First-principles data

r2SCAN predicts that Cu substituting for Si at the Σ9 (221)[1-10] symmetric tilt grain boundary in fluorite CoSi2 (substituting for Si 2.7 Å from the boundary plane, one solute atom per 1.27 nm²) (remark: not checked against measurements) has an E_seg relative to a substitutional site in bulk CoSi₂ (negative if bound) of -0.17 eV.